{"compound": "baddeleyite-type hafnia", "system": "vacancy-vacancy pair (VO–VO), 3-fold Hf-coordinated O site (mean distance 2.08 Å) and 3-fold Hf-coordinated O site (mean distance 2.08 Å), total magnetic moment 1 μB for q = +3 and 0 μB for q = +2", "method": "HISS", "remark": "the pair isn't bound at some charges; such values missed their lab check", "full width at half maximum of the emission band at 0 K for electron capture at charge +3 [eV]": 0.46}
{"compound": "monoclinic ZrO2", "space_group": "P21/c", "system": "Ir on Zr's site, net spin 1 μB at charge -2 and 0 μB at charge -3", "method": "HSE06 hybrid DFT", "remark": "one charge is never the lowest (negative U); the host also self-traps holes; such values missed their lab check", "FWHM at 0 K of the luminescence from hole capture by a centre of charge -3 [eV]": 0.48}